Calculated properties

Calculations on the (100) In₂S₂Se surface [C2] (14.8 Å film) with r2SCAN+D3(BJ) yield an electron affinity (EA) of 5.34 eV.

Measurements on SiO2 (phase not stated) find an electron affinity of 0.9 eV. With RPBE, we obtain for the (100) silica surface [Pna2₁] (5.1 Å film) an electron affinity (EA) of 2.50 eV.

Calculations on the (110) surface of CuInTe2 [I-42d] (6.6 Å film) with DFT-PBEsol yield an electron affinity (EA) of 4.59 eV.

Calculations on the (010) Fe₂SbAsS₂ surface [Pc] (11.6 Å film) with DFT-PBE (remark: doubtful) yield an electron affinity (EA) of 4.54 eV.